First-principles data

We ran r2SCAN on GaIn$_{2}$Te$_{3}$ (P$\bar{3}$m1) (-2% biaxial strain parallel to (0001)) and found that its lattice constant a is 4.235 Å, its lattice constant c is 10.83 Å, its density is 6.733 g/cm³, its mean distance to the nearest neighbour is 3.024 Å, its shortest distance from In to its first shell of neighbours is 3.040 Å and its longest distance from In to its first shell of neighbours is 3.087 Å.
We ran r2SCAN on GaRu$_{3}$NbTi (Amm2) (+3% [001] uniaxial strain) and found that its lattice constant a is 3.100 Å, its lattice constant b is 4.264 Å, its lattice constant c is 13.38 Å, its density is 9.644 g/cm³, its mean distance to the nearest neighbour is 2.637 Å and its shortest distance from Nb to its first shell of neighbours is 2.637 Å.